First-principles data

| crystal | symmetry | theory | calculated min. direct gap [eV] |
|---|---|---|---|
| CsAs4O6I | P6/mmm | hybrid DFT (HSE06) | 4.10 |